Calculations on tetragonal indium tin telluride InSnTe2 (P4/mmm) with SCAN yield a calculated band gap E_g of 0.00 eV. Calculations on Mn2N (P63/mmc) with DFT-PBEsol yield a bulk modulus K of 353 GPa.